Calculated properties

When the (121) surface of PaSn4 in I4/m, #87 is calculated with DFT-PBEsol, the work function is 3.9 eV.

When the (001) surface of BeSi2Tc5 in I4/mcm, #140 is calculated with DFT-r2SCAN, the work function is 4.6 eV.

We ran DFT-r2SCAN on the (114) surface of Fe5AlB2 in I4/mcm and found that its work function is 4.3 eV.

When the (201) surface of cobalt digermanide (CoGe2) in Cmce, #64 (no spin) is calculated with DFT-r2SCAN, the work function is 4.8 eV.